Computed values

| Crystal | Symmetry | Case | Functional | Remark | Result |
|---|---|---|---|---|---|
| sapphire (aluminum(III) oxide) | - | Mg atom occupying an Al lattice site neighboring a La atom occupying an Al lattice site, charge state -1 | r2SCAN | such values missed their lab check, which had only other elements | initial-state ΔBE(Al 2p) vs. defect-free crystal (single atom at r = 2.4 Å from defect center) -0.58 eV; initial-state ΔBE(Al 2p) vs. defect-free crystal (single atom at r = 4.1 Å from defect center) -0.60 eV |
| amorphous Ga-Zn mixed oxide with a molar Ga-to-Zn ratio of 1:2 | - | O atom (bonded to 2 Ga and 2 Zn; 3.79 Å from the defect) at an O vacancy (charge 0; the missing O was bonded to 4 Zn; nearest metals Zn at 1.7 Å, Zn at 1.8 Å, Zn at 2.0 Å, Zn at 3.1 Å and Zn at 3.3 Å) | LAK on r²SCAN geometries | such values missed their lab check; a learned potential made the glass | ¹⁷O quadrupole coupling constant (C_Q) -3.16 MHz |
| monoclinic hafnium(IV) oxide | #14 | Ag atom occupying a Hf lattice site, charge 0, spin 1/2, about C1 symmetry, nucleus: Hf with 7 O at 2.04 to 2.26 Å, 2.1 Å from the atom with the most spin | PBEsol on HSE06 geometries | the isotropic part lacks core polarization | isotropic hyperfine coupling constant of ¹⁷⁷Hf -15.5 MHz; ¹⁷⁷Hf dipolar HFC A_dip (A∥ = A_iso + 2A_dip) -0.52 MHz |
| β-trisilicon tetranitride | - | Pt in an interstitial position, neutral defects, 1 × 10²⁰ cm⁻³, directionally averaged | r²SCAN + T-matrix and Boltzmann transport | this method missed its lab check; may not be converged in the phonon mesh; the change in the bonds probably reaches beyond the atoms calculated; this method makes the pure crystal's conductivity far too high; a defect's relative effect may be much too large | relative decrease in lattice thermal conductivity κL at room temperature 50 % |
| rutile germanium(IV) oxide | #136 | Mo atom occupying a Ge lattice site, charge 0, spin 1, about D2h symmetry, nucleus: Ge with 6 O at 1.88 to 1.90 Å, 3.45 Å from the atom with the most spin, mean of 4 alike | r²SCAN on HSE06 geometries | the isotropic part lacks core polarization | a_iso(⁷³Ge) -6.08 MHz; anisotropic ⁷³Ge hyperfine coupling constant b (A∥ = a + 2b) -0.19 MHz |
| Ru(0001) + 1/4 ML O (hcp hollows, 2×2) | - | band of the symmetric W-F stretch of F bonded to W (one mode per cell) at the reacting site after the step WF6 → WF5* + F*, 1.0 nm² per periodic cell | rev-vdW-DF2 | not checked against measurements; the product may have lower forms | surface-normal component of the infrared intensity per cell 130 km/mol |
| ZrN | Fm-3m | P trapped at a vacancy of N, P next to 6 Zr, including the vacancy's formation, P taken from P2 gas, removed N referred to the pure element | r2SCAN | not checked against measurements | energy of solution ΔE_sol (ZPE not included) 2.37 eV; heat of solution with zero-point correction 2.43 eV |
| amorphous InGaZnO4 of low density (5.53 g/cm³) | - | O atom (neighbours Ga at 1.89 Å (which has 4 O), Zn at 1.93 Å (4 O), Zn at 1.96 Å (4 O); 2.8 Å from the defect) at an O vacancy holding one H (charge -1; as H on metal; the missing O was bonded to 1 Ga and 2 Zn; nearest metals Zn at 1.2 Å, Zn at 1.8 Å, Ga at 1.9 Å, Zn at 3.3 Å and Ga at 3.8 Å) | LAK on r²SCAN geometries | such values missed their lab check; a learned potential made the glass; it may ionize in a larger cell; metals trap two of the electrons, and in HSE06 such forms are almost never as stable as charge +1 | ¹⁷O quadrupole coupling constant (C_Q) 3.28 MHz; EFG asymmetry parameter η 0.73 |